{"compound": "β-Si3N4(0001) with 6.0 F and 6.0 NH per nm², after replacing 2.7 N per nm² by 3 F each", "system": "1.50 nm² cell", "method": "r2SCAN+rVV10", "remark": "a rebuilt layer, which a real surface needn't reach; this coverage is unstable against its neighbours, or a lower structure was missed", "no. of broken back bonds (whole cell)": 3}
{"compound": "initially clean diamond(100)-(2×1) with symmetric dimers after adsorption of 4.0 H atoms per nm²", "system": "1.01 nm² cell", "method": "r2SCAN+rVV10", "remark": "r2SCAN+rVV10's magnetism here may be an artefact", "no. of broken back bonds (whole cell)": 0.0}